First-principles data

Calculations on Zr₅Sn₃C (space group P6₃/mcm, no. 193) (r2SCAN-relaxed structure) with r²SCAN + Boltzmann transport with a constant relaxation time (remark: this method missed its lab check on Hall coefficients for a constant mean free path; so anisotropic that a polycrystal's value can lie far from the mean) yield an ordinary RH at 295 K (H ∥ a, low-field limit, negative if electron-like) of -5.58 ×10⁻¹⁰ m³/C, an ordinary Hall coefficient R0 in the low-field limit (T = 295 K, H ∥ c, negative for electrons) of -10.0 ×10⁻¹⁰ m³/C and a directional mean of the ordinary Hall coefficient for ωcτ ≪ 1 at 295 K (RH < 0 for electrons) of -7.07 ×10⁻¹⁰ m³/C.

Calculations on the aqueous reaction with reactants HF and Si(OH)₃(OSiF₃) and products SiF₃(OH) and SiF(OH)₃ (1 molar in pure water, molecules treated as undissociated, explicit solvent omitted) with DLPNO-CCSD(T)/CBS//B3LYP-D4 plus ωB97M-V/SMD solvation (remark: checked against only a few measurements; the continuum hydrates HF too weakly) yield a ΔG at 25 °C of -33.7 kJ mol⁻¹.

With transition-state theory on r²SCAN+rVV10, we obtain for tricarbonyl(2,3-dimethylbutadiene)ruthenium adsorbed on amorphous TiO₂ with 4.1×10¹⁴ OH/cm² (1.46 nm² supercell, gas pressure 10 Pa) (remark: not checked against measurements; one patch of a glass that a learned potential made) a log10 of the equilibrium fractional coverage by the intact molecule at 250 °C, ignoring reactions of -5.4.

With LAK on r²SCAN geometries, we obtain for an O atom (bonded to 1 In and 2 Ga; 2.78 Å from the defect) at an O vacancy holding two H (charge 0; as two H on metals; the missing O was bonded to 2 In and 1 Ga; nearest metals Ga at 1.9 Å, In at 2.1 Å, In at 2.2 Å, Ga at 3.6 Å and In at 3.7 Å) in amorphous In-Ga oxide (In:Ga = 1:1) (remark: such values missed their lab check; a learned potential made the glass) a ¹⁷O C_Q of 4.74 MHz.

Calculations on the reaction HCl(g) → HCl(surface, split or whole) on surface-hydroxylated m-HfO₂(001) having 7.6 bridging hydroxyls (OH) per nm² and then taking up 3.8 HCl/nm² (surface unit cell of 1.05 nm²) with r²SCAN+rVV10 (remark: not checked against measurements) yield an avg. reaction energy, zero to current coverage of -1.60 eV and a mean energy of reaction for raising the coverage from 1.9 per nm² to this value of -1.45 eV.

With r2SCAN meta-GGA, we obtain for an O atom (bonded to 3 In and 1 Zn; 3.07 Å from the defect) at an O vacancy (charge 0; the missing O was bonded to 4 In; nearest metals In at 2.2 Å, In at 2.2 Å, In at 2.4 Å, In at 2.4 Å and In at 3.1 Å) in amorphous In-Ga-Zn oxide (In:Ga:Zn = 4:2:3) (remark: such values missed their lab check; a learned potential made the glass) a ¹⁷O C_Q of 2.30 MHz and an asymmetry ηQ of the quadrupole coupling tensor of 0.73.

Calculations on the reaction In* + F* + HI(g) → InI* + HF(g) at a top In atom (originally bonded to 3 O and 3 F) on fluorinated bixbyite In2O3(111), with 3.4 F per nm² (1.78 nm² cell) with rev-vdW-DF2//r²SCAN+rVV10 (remark: not checked against measurements) yield a reaction energy for uptake of the ligand of -0.60 eV.

Calculations on a P dopant on a Zn site (P(Zn)) in zinc monoxide (q = +3) with r²SCAN + T-matrix (remark: not checked against measurements; the defect's scattering is probably a little low; a weak resonance can come from the cell's size) yield a phonon frequency at the scattering resonance of 2.0 THz.